Simulation summary

compound, space group, case, method, remark, result
o-HfO2, Pca21, "migration of the Sn interstitial, path: the lowest for long-range travel along one line, charge 0", r2SCAN meta-GGA, not checked against measurements, migration barrier E_m 1.52 eV
single silicon adatom on the silicon/zirconium-terminated (001) face of CrB-structured ZrSi, -, surface reconstruction not considered, r2SCAN meta-GGA, this method missed its lab check on pure metals' adatoms; this ideal face wouldn't be stable in equilibrium, "migration barrier parallel to [100] 1.24 eV; E_m⊥, migration barrier perpendicular to the [100] direction 2.13 eV"
"Al adatom on Al2La(331) (C15 phase, La-terminated)", -, "without reconstruction, thermodynamically most stable termination", RPBE, the same calculation in r2SCAN missed its lab check on pure metals' adatoms; a lower path may exist; this ideal face wouldn't be stable in equilibrium, "E_m⊥, migration barrier perpendicular to the [-110] direction 1.91 eV"
Al3Zr, I4/mmm, "Zr on Al's site paired with one Al vacancy, D023 structure", RPBE, the same calculation in r2SCAN missed its lab check on diffusion in compounds; may not be converged with the cell's size, "E_m along c 2.16 eV; activation energy for diffusion along c (formation + migration), stoichiometric crystal at 300 °C 4.86 eV"
RuAl, Pm-3m, Ru_Al–V_Al defect complex, DFT (PBEsol), the same calculation in r2SCAN missed its lab check on diffusion in compounds; its lowest form is Ru vacancy plus 2 × Ru on Al's site; uses lower magnetic states in which it wasn't relaxed, "migration barrier E_m 2.79 eV; activation enthalpy of diffusion, ΔH_f + ΔH_m, at stoichiometry and 300 °C 5.74 eV; saddle-point energy relative to the unreconstructed defect 1.32 eV"
diamond-cubic Ge, Fd-3m, "Li migration by the interstitial mechanism, path: the lowest for long-range travel, charge +1", HSE06 hybrid DFT, -, migration barrier E_m 0.46 eV
hexagonal La2O3, -, "migration of the Co interstitial, path: the lowest for long-range travel within one plane, charge 0", DFT (PBEsol), not checked against measurements, migration barrier E_m 0.59 eV
Nb2N, P-31m, "Al diffusion via vacancies, replacing niobium, with a niobium-site vacancy as its partner", RPBE on r2SCAN geometries, not checked against measurements; activation energies built on it missed their lab check, "migration energy in the (001) plane 2.90 eV; upper bound on the migration barrier for three-dimensional diffusion 3.30 eV; highest saddle-point energy for solute jumps, relative to the most stable solute–vacancy pair 1.20 eV"
cubic ZnS, -, "O–vacancy pair moving on the S sublattice, path: the lowest for long-range travel, charge 0", DFT (PBEsol), not checked against measurements, migration barrier E_m 2.60 eV
ZrN, Fm-3m, "Mn diffusion via vacancies, replacing nitrogen, with a nitrogen-site vacancy as its partner", PBEsol on r2SCAN geometries, not checked against measurements; activation energies built on it missed their lab check, "migration barrier in all three dimensions 2.42 eV; highest saddle-point energy for solute jumps, relative to the most stable solute–vacancy pair 1.24 eV"
Al vacancy on the Ca-terminated (100) surface of C15 Al2Ca, -, "without reconstruction, thermodynamically most stable termination", r2SCAN meta-GGA, this method missed its lab check on pure metals' adatoms; its lowest form is Ca vacancy plus Ca on Al's site; uses lower magnetic states in which it wasn't relaxed; this ideal face wouldn't be stable in equilibrium, "activation energy for migration along the faster of two orthogonal surface axes 0.88 eV; activation energy of diffusion, formation plus migration (along the faster of two perpendicular surface axes, stoichiometric crystal at 300 °C) 1.25 eV; migration barrier counted from the lowest metastable state on its path (along the faster of two perpendicular surface axes) 0.69 eV; hopping barrier in the slower of two perpendicular in-plane directions 1.69 eV; activation energy of diffusion, formation plus migration (along the slower of two perpendicular surface axes, stoichiometric crystal at 300 °C) 2.06 eV; migration barrier counted from the lowest metastable state on its path (along the slower of two perpendicular surface axes) 1.50 eV"
TaN, P-6m2, migration of the Mo interstitial, PBEsol on r2SCAN geometries, "not checked against measurements; a lower, disordered structure isn't counted; a lower path may be missing", migration energy in the (001) plane 2.05 eV; dissolution energy of Mo at the rate-limiting saddle point (reference: bulk molybdenum) 15.44 eV
3C-SiC, F-43m, "N migration by the interstitial mechanism, path: the lowest for long-range travel, charge 0", DFT (PBEsol), not checked against measurements, migration barrier E_m 1.60 eV
Si vacancy on the Si-terminated (110) surface of FeB-type HfSi, -, surface atoms displaced to the lowest-energy structure found in the as-cut cell, DFT (PBEsol), the same calculation in r2SCAN missed its lab check on pure metals' adatoms, "migration barrier parallel to [001] 1.39 eV; total activation energy of diffusion (E_form + E_mig) in the [001] direction, stoichiometric crystal at 300 °C 1.86 eV; E_m⊥, migration barrier perpendicular to the [001] direction 3.11 eV; Q_⊥ (E_f + E_m) for diffusion perpendicular to [001], stoichiometric crystal at 300 °C 3.58 eV"
zircon-type HfSiO4, -, "migration of the N interstitial, path: the lowest for long-range travel along one line, charge -3", DFT (PBEsol), not checked against measurements, migration barrier E_m 1.47 eV
Si vacancy on the Nb/Si-terminated (11-20) surface of C40 NbSi2, -, "without reconstruction, thermodynamically most stable termination", RPBE, the same calculation in r2SCAN missed its lab check on pure metals' adatoms; its lowest form is Si vacancy plus Si on Nb's site plus Nb on Si's site; this ideal face wouldn't be stable in equilibrium, "migration barrier parallel to [001] 1.69 eV; total activation energy of diffusion (E_form + E_mig) in the [001] direction, stoichiometric crystal at 300 °C 2.91 eV; hopping barrier along [001] measured from the deepest metastable state on the hop path 1.52 eV"
Ta2N, P-31m, migration of the Ni interstitial, RPBE on r2SCAN geometries, not checked against measurements, migration energy in the (001) plane 1.94 eV; migration barrier in all three dimensions 2.84 eV; dissolution energy of Ni at the rate-limiting saddle point (reference: bulk nickel) 5.21 eV
BN, F-43m, "Cu migration by the interstitial mechanism, path: the lowest for long-range travel, charge +1", HSE06 hybrid DFT, not checked against measurements, "migration barrier E_m 0.41 eV; migration volume ΔV_m = ∂E_m/∂P -1.3 Å³; dE_m/dε for in-plane biaxial strain, (001) plane (ε > 0 in tension) 51 meV/%; (∂E_m/∂ε)_min over orientations, uniaxial stress along [110], tension positive -108 meV/%; maximum strain derivative of the migration barrier over orientations, uniaxial stress along [110] (tensile strain positive) 159 meV/%"
TaSi2, P6222, "Cu diffusion via vacancies, replacing silicon, with a silicon-site vacancy as its partner", optB86b-vdW on r2SCAN geometries, not checked against measurements; activation energies built on it missed their lab check, "migration barrier in all three dimensions 0.98 eV; highest saddle-point energy for solute jumps, relative to the most stable solute–vacancy pair 1.00 eV"
TiN, Fm-3m, "Al diffusion via vacancies, replacing nitrogen, with a nitrogen-site vacancy as its partner", HSE06 on r2SCAN geometries, not checked against measurements; a hybrid on so coarse a k-mesh is unreliable in a metal; activation energies built on it missed their lab check, migration barrier in all three dimensions 2.08 eV
rock-salt MgO, -, "Ti–vacancy pair moving on the Mg sublattice, path: the lowest for long-range travel, charge 0", r2SCAN meta-GGA, not checked against measurements, "migration barrier E_m 3.13 eV; migration volume ΔV_m = ∂E_m/∂P 8.2 Å³; lowest slope of migration energy vs. tensile biaxial strain in the (001) plane among hop orientations -163 meV/%; dE_m/dε for in-plane biaxial strain, (001) plane (ε > 0 in tension, max. over orientations) -96 meV/%; (∂E_m/∂ε)_min over orientations, uniaxial stress along [110], tension positive -164 meV/%; maximum strain derivative of the migration barrier over orientations, uniaxial stress along [110] (tensile strain positive) 9 meV/%"
Sc adatom on Al-terminated L12 Al3Sc(210), -, "without reconstruction, thermodynamically most stable termination", r2SCAN meta-GGA, this method missed its lab check on pure metals' adatoms; uses lower magnetic states in which it wasn't relaxed; this ideal face wouldn't be stable in equilibrium, migration barrier parallel to [001] 0.80 eV
Zr2Si, I4/mcm, Si vacancy, r2SCAN meta-GGA, this method missed its lab check on diffusion in compounds, "E_m along c 1.61 eV; activation energy for diffusion along c (formation + migration), stoichiometric crystal at 300 °C 4.12 eV"
NiSi, Pnma, "Ga diffusion via vacancies, Si-substitutional, in a pair with V_Si, axes chosen so that c > a > b", r2SCAN meta-GGA, not checked against measurements; an upper bound; activation energies built on it missed their lab check, "E_m along [010] 1.48 eV; upper bound on the migration barrier for three-dimensional diffusion 1.55 eV; highest saddle-point energy for solute jumps, relative to the most stable solute–vacancy pair 0.60 eV"